* Y(C₂O₄)₂(H₂O)₄⁻ (aq), dodecahedral, singlet, ligand bound by 4 carboxyl O; ligand, in any protonation state: oxalate: B3LYP-D4/C-PCM with no outer waters distance from the most positive H to its bonded O atom 0.970 angstrom, zero-point energy 386.5 kJ/mol, yttrium coordination number (CN) 8